We ran r2SCAN+rVV10 on the reaction O-H* + Si(nPr)(OMe)3 → O-Si(OMe)3* + C3H8 (first ligand exchange) on α-cristobalite SiO2(101) with single silanols (one OH per surface Si) at 4.9 per nm² (1.63 nm² slab cell) and found that its H-C distance at the transition state (a bond that the reaction forms) is 1.34 Å, its Si-O distance at the transition state (a bond that the reaction forms) is 1.89 Å, its O-H distance at the transition state (a bond that the reaction breaks) is 1.25 Å, its Si-C distance at the transition state (a bond that the reaction breaks) is 2.09 Å and its lower bound on the transition state's imaginary frequency is 1069 cm-1.